W (Pm3̄n, no. 223), solute La atoms by DFT (r2SCAN) (remark: this method missed its lab check on differences between solutes) → equilibrium activation energy of diffusion by vacancies, from its most stable site 5.33 eV
Rh (Fm3̄m, no. 225), solute Sb atoms by PBEsol on r²SCAN geometries (remark: the same calculation in r2SCAN missed its lab check on differences between solutes) → equilibrium activation energy of diffusion by vacancies, from its most stable site 3.76 eV